When BeCuGaSe3 in Cm, monoclinic is calculated with SevenNet-0+D3(BJ) (machine-learned potential), the bulk modulus is 72 GPa.
When SrMgPt2Sn in I-4m2, tetragonal is calculated with GGA-PBEsol, the E_form is -0.79 eV per atom.
When ordered Sc0.25In0.5Ga0.25N in Pmm2, orthorhombic is calculated with SevenNet-0 (machine-learned potential) (remark: without LO-TO splitting), the ω_max(Γ) is 532 cm⁻¹.
When CuAgB2O4 in C2, monoclinic is calculated with vdW-DF3-opt2, the hole effective mass mh* harmonically averaged over directions is 2.292 m₀.
We ran MACE-MPA-0 (machine-learned potential) on Ca3NBi in P63/mmc, hexagonal and found that its E_form is -0.99 eV per atom.
When Cs2Ag2TiS4 in C222, orthorhombic is calculated with GGA-PBEsol, the E_form is -1.06 eV per atom.
We ran r²SCAN+D4 on Li2AgAsS4 in I-42m and found that its lowest zone-centre optic mode frequency (negative when imaginary) is 50.30 cm⁻¹, its relative permittivity εr (electronic contribution, averaged over directions) is 5.411, its zero-frequency electronic refractive index (directional average) is 2.326 and its birefringence (ne − no) is -0.160.
We ran HISS+SOC on Cd3PbSTe3 in P3m1, trigonal (fixed Cd3HgSTe3 cell) and found that its calculated VBM–CBM gap is 1.27 eV.
We ran GGA-PBEsol on ordered CuGaSe0.5Te1.5 in C2, monoclinic (-3.6% biaxial strain in (001), no Poisson relaxation) and found that its calculated smallest direct gap is 0.528 eV.
When AlB2-type VB2 in P6/mmm is calculated with SG4, the lowest zone-centre optic mode frequency (negative when imaginary) is 486.1 cm⁻¹.
We ran HISS+SOC on SrAg2S2 in P-3m1, trigonal and found that its volume is 22.3 A^3/atom.
When Mg5HgO6 in P-3m1, trigonal is calculated with HSE, the calculated smallest direct gap is 2.697 eV.
We ran r²SCAN+rVV10 on HfRuIrTl in F-43m, cubic (fixed HfRuIrAl cell) and found that its DOS near EF (about ±0.2 eV) is 0.119 states/eV per atom.
When Ge7C in Amm2, orthorhombic is calculated with HSE, the isotropic aggregate VS is 3.306 km s⁻¹ and the Debye temperature from elastic wave velocities is 400.9 K.
When Ti2Si3C5 in Imm2 is calculated with PET-OMat-S (machine-learned potential) (remark: without LO-TO splitting), the ω_max(Γ) is 811 cm⁻¹.
We ran B1WC on Na4Mg2Zn2Sb3As in Fmm2 and found that its calculated VBM–CBM gap is 1.25 eV.
We ran optB88-vdW on HfNb2N in P4/nmm, tetragonal (remark: doubtful: it includes the strain energy of another functional's geometry) and found that its E_form is -0.93 eV per atom.
We ran GGA-PBEsol on YZrZn4 in F-43m, cubic (remark: without LO-TO splitting) and found that its ω_max(Γ) is 242 cm⁻¹.
We ran GGA-PBEsol on geikielite (MgTiO3) in R-3 and found that its lowest zone-centre optic mode frequency (negative when imaginary) is 222.0 cm⁻¹, its isotropic average of the lattice thermal conductivity tensor at room temperature is 10.86 W/(m K), its lattice thermal conductivity perpendicular to the c axis at room temperature is 11.28 W/(m K), its lattice thermal conductivity parallel to c (300 K) is 10.02 W/(m K) and its average κL at room temperature (isotopically pure) is 10.97 W/(m K). Experiment gives it a thermal conductivity of 7.53 W/(m K) (commercial dielectric ceramic grade).
We ran r²SCAN on PtPbPO6 in P312, trigonal and found that its volume is 12.4 A^3/atom.
When Mg4NiRh in Cmmm (-3% biaxial strain in the (010) plane) is calculated with GGA-PBEsol, the lowest zone-centre optic mode frequency (negative when imaginary) is 129.1 cm⁻¹.
When C15 TiCr2 ([111] axis strained uniaxially by -0.5%) is calculated with PET-OMat-S (machine-learned potential), the lowest zone-centre optic mode frequency (negative when imaginary) is 230.0 cm⁻¹.
We ran PET-OMat-S+D3(BJ) (machine-learned potential) on NbO2F (niobium dioxyfluoride) in Cc, monoclinic (remark: without LO-TO splitting) and found that its ω_max(Γ) is 961 cm⁻¹.
When Ag2CrInO4 in C2/m is calculated with HISS (remark: not the ground state), the volume is 13.2 A^3/atom.
We ran HSE on SrGaPO in P3m1 and found that its calculated smallest direct gap is 2.983 eV.
We ran SCAN+rVV10 on Cu2CdGeS2Se2 in Fmm2, orthorhombic (ε_biax = -2.4% in the (001) plane) and found that its volume is 20.7 A^3/atom.
We ran RS-DDH on rhombohedral bismuth telluride in R-3m, rhombohedral (under uniaxial strain of +3% in the [11-20] direction, other dimensions fixed) and found that its calculated smallest direct gap is 0.574 eV. In the lab, unstrained Bi2Te3 (R-3m) shows a smallest direct gap of 0.18 eV.
We ran HISS+SOC on CuAl7 in C2/m, monoclinic and found that its DOS near EF (about ±0.2 eV) is 0.296 states/eV per atom.
We ran r²SCAN on Li4BaSb2 in R-3m, rhombohedral (remark: without LO-TO splitting) and found that its ω_max(Γ) is 367 cm⁻¹.
When MgVSi in P4/nmm, tetragonal (at p = 4 GPa) is calculated with HSE, the volume is 15.5 A^3/atom.
When BaAgAuGa2 in Imm2, orthorhombic is calculated with r²SCAN+SOC, the E_form is -0.50 eV per atom.
When TaCr2Mn in F-43m is calculated with BEEF-vdW, the volume is 13.0 A^3/atom.